We ran HSE06 hybrid DFT on substitutional Ti on the Ni site at the NiSi2(001)/Si(001) interface (1.69×10¹⁴ atoms/cm²) (remark: another sort of site lies lower; an idealized interface; the same calculation in r2SCAN failed its lab check) and found that its energy with respect to the main interfacial site when replacing nickel in the first atomic layer of NiSi2 is 0.00 eV, its dopant energy on the Si lattice site in the second NiSi2 atomic layer from the interface, relative to the primary interface site is -1.38 eV and its energy for Ni-site substitution in the NiSi2 interior with respect to the main interfacial site is -0.18 eV.
When B3 AlSb (110) on a chalcopyrite AgAlTe2 (110) substrate, lattice match 3 is calculated with r2SCAN+rVV10 with dielectric-dependent hybrid r2SCAN band edges (remark: this method missed its lab check), the band offset VBM(AlSb) − VBM(AgAlTe2) is 0.57 eV and the band offset CBM(AlSb) − CBM(AgAlTe2) is -0.04 eV.
When Pm-3n Nb3Te(111) on P-3m1 HfSe2(0001) is calculated with r2SCAN+rVV10 (remark: this method failed a lab check: work of separation), the work of separation W_sep is 1.54 J/m².
When tetragonal HgCdTe2 (112) [zincblende (110)] with a trigonal TiSe2 (0001) overlayer is calculated with r2SCAN+rVV10 with HSE06 band edges (remark: this method failed a lab check: a barrier's change between two metals on one substrate), the electron Schottky barrier is 0.47 eV and the hole Schottky barrier is -0.03 eV.
We ran r2SCAN with HSE06 band edges on ScNi5 on α-Ga2O3(0001) (remark: this method failed its lab check) and found that its electron Schottky barrier is -0.30 eV and its hole Schottky barrier is 4.93 eV.
When single-layer GaS contacted by PdTe2 is calculated with r2SCAN+rVV10, the work of adhesion W_adh for rigid separation is 0.224 J/m², the interlayer spacing at the contact is 3.556 Å, the WF of the contact is 4.793 eV and the vacuum-level shift ΔE_vac upon sheet adsorption is -0.138 eV.
When an a-SiO2/largely crystalline HfO2 stack with a dipole layer of 75% Zr/25% Ta oxide is calculated with r2SCAN with HSE06's opening (remark: a learned potential made the glass), the computed slab E_g is 4.919 eV.
We ran r2SCAN+rVV10 with HSE06 band edges on Fd-3m Ge(110) on I-42d CdSiAs2(110) (remark: not checked against measurements) and found that its band offset VBM(Ge) − VBM(CdSiAs2) is 0.82 eV and its band offset CBM(Ge) − CBM(CdSiAs2) is 0.03 eV.
We ran r2SCAN meta-GGA on a PtSi/Si (110) stack, with interfacial Ir and found that its interface energy is 0.33 J/m².
We ran r2SCAN+rVV10 on rhombohedral PtTe (0001)/tetragonal Nb4N5 (001) and found that its work of separation W_sep is 1.00 J/m², its shortest film–substrate distance is 2.98 Å and its junction contact potential is 1.77 eV.
We ran r2SCAN+rVV10 with HSE06 band edges on cubic SnF3 (100) with a cubic TiC (100) overlayer (remark: this method failed a lab check: a barrier's change between two metals on one substrate) and found that its electron Schottky barrier is 2.14 eV and its hole Schottky barrier is 1.83 eV.
We ran r2SCAN meta-GGA on Au3Zr on amorphous Al2O3 (remark: a learned potential made the glass; this method failed a lab check: effective work function on HfO₂) and found that its metal gate effective work function is 4.333 eV.
When tetragonal NdOBr (001) on an orthorhombic Zn2SnO4 (010) [spinel (110)] substrate is calculated with r2SCAN+rVV10 with HSE06 band edges (remark: 4f levels left out), the band offset VBM(NdOBr) − VBM(Zn2SnO4) is -1.56 eV and the band offset CBM(NdOBr) − CBM(Zn2SnO4) is 1.12 eV.
When P-4m2 HgCdTe2(100) [zincblende (110)] on F-43m InSb(110), fit 2 is calculated with r2SCAN+rVV10 with dielectric-dependent hybrid r2SCAN band edges (remark: not checked against measurements), the band offset VBM(HgCdTe2) − VBM(InSb) is -0.52 eV and the band offset CBM(HgCdTe2) − CBM(InSb) is -0.08 eV.
When cubic Nb3Sn (100)/trigonal Ta2C (0001) is calculated with r2SCAN+rVV10, the work of separation W_sep is 4.45 J/m², the shortest film–substrate distance is 2.85 Å and the junction contact potential is -0.89 eV.
We ran r2SCAN meta-GGA on C49-TiSi2(021)/Si(110) interface with interstitial H (1.19×10¹⁴ atoms/cm²) (remark: the contact is strongly strained; an idealized interface; this method failed its lab check) and found that its interface segregation energy E_seg with respect to bulk Si is -1.72 eV, its segregation energy E_seg referenced to C49-TiSi2 bulk (negative = favors interface) is -1.04 eV and its energy change on moving the impurity from the interior of Si to the interior of C49-TiSi2 is -0.68 eV.
When a Cr (110)/VC (001) stack is calculated with r2SCAN+rVV10, the work of separation W_sep is 3.40 J/m², the effective work of adhesion min(W_sep, 2γ_metal) is 3.40 J/m², the Young contact angle θ_Y is 85 degrees and the metal–substrate distance is 1.52 Å.
We ran r2SCAN+rVV10 with HSE06 band edges on Fd-3m C(110) on I-42d AgInSe2(110) and found that its band offset VBM(C) − VBM(AgInSe2) is -0.42 eV and its band offset CBM(C) − CBM(AgInSe2) is 4.01 eV.
When In2Se3-oct/MoTe2 bilayer is calculated with HSE06 with r2SCAN's spin-orbit shift (remark: unreliable, as it has next to no gap), the computed band gap E_g of MoTe2 is 1.367 eV and the computed band gap E_g of In2Se3-oct is 1.504 eV.
When R-3m LaCuO2(01-12) on P-4m2 InGaSb2(001) [zincblende (100)] is calculated with r2SCAN+rVV10 with HSE06 band edges, the band offset VBM(LaCuO2) − VBM(InGaSb2) is -2.53 eV and the band offset CBM(LaCuO2) − CBM(InGaSb2) is 1.17 eV.
When cubic CdS (110) on an orthorhombic perovskite YScO3 (001) substrate is calculated with r2SCAN+rVV10 with HSE06 band edges, the band offset VBM(CdS) − VBM(YScO3) is 0.64 eV and the band offset CBM(CdS) − CBM(YScO3) is -3.55 eV.
We ran r2SCAN with HSE06 band edges on Ta3Sn on AlGaN2(10-10) (remark: this method failed its lab check) and found that its electron Schottky barrier is 1.86 eV and its hole Schottky barrier is 2.32 eV.
When a V2C/AlGaN2 (0001) stack is calculated with r2SCAN with HSE06 band edges (remark: this method failed its lab check), the electron Schottky barrier is 0.56 eV and the hole Schottky barrier is 3.62 eV.
When Pmn21 Ag3AsS4(010) on P-3m1 SnSe2(0001) is calculated with r2SCAN+rVV10, the work of separation W_sep is 0.29 J/m², the shortest film–substrate distance is 2.91 Å and the interfacial dipole energy is 0.40 eV.
We ran r2SCAN+rVV10 on SiO2 (001) (I-42d) (distorted by relaxation)/body-centered cubic Ta (100) (remark: an idealized interface; this method failed its lab check) and found that its frozen-ion inverse interfacial capacitance is -3.3 m²/F and its frozen-ion interfacial contribution to the equivalent oxide thickness is -1.1 Å.
When P21/m HfSe3(001) on Fm-3m GeTe(110) is calculated with r2SCAN+rVV10 with HSE06 band edges, the band offset VBM(HfSe3) − VBM(GeTe) is -1.01 eV and the band offset CBM(HfSe3) − CBM(GeTe) is -0.46 eV.
We ran r2SCAN+rVV10 with HSE06 band edges on P-3c1 Mg4Nb2O9(0001) on Pnma Cs2S(001) and found that its band offset VBM(Mg4Nb2O9) − VBM(Cs2S) is -3.30 eV and its band offset CBM(Mg4Nb2O9) − CBM(Cs2S) is -1.27 eV.
We ran r2SCAN+rVV10 with dielectric-dependent hybrid r2SCAN band edges on chalcopyrite CuAlTe2 (001) on a cubic ZnTe (100) substrate, lattice match 2 (remark: not checked against measurements) and found that its band offset VBM(CuAlTe2) − VBM(ZnTe) is 0.37 eV and its band offset CBM(CuAlTe2) − CBM(ZnTe) is 0.30 eV.
We ran r2SCAN+rVV10 on A15 Nb3Te (100)/cubic Nb3Sn (100) and found that its work of separation W_sep is 4.90 J/m², its shortest film–substrate distance is 2.65 Å and its junction contact potential is -0.34 eV.
We ran r2SCAN+rVV10 with HSE06 band edges on orthorhombic Ca2SnO4 (010) on a chalcopyrite AgAlTe2 (103) substrate and found that its band offset VBM(Ca2SnO4) − VBM(AgAlTe2) is -2.65 eV and its band offset CBM(Ca2SnO4) − CBM(AgAlTe2) is -0.13 eV.
We ran HSE06 hybrid DFT on tetragonal InGaAs2 (100) [zincblende (110)] on a tetragonal ZnSnP2 (110) substrate (remark: not checked against measurements) and found that its band offset VBM(InGaAs2) − VBM(ZnSnP2) is 0.45 eV and its band offset CBM(InGaAs2) − CBM(ZnSnP2) is -0.69 eV.
We ran r2SCAN meta-GGA on Lu3Si5 on AlSb(110) and found that its interface energy is 0.57 J/m².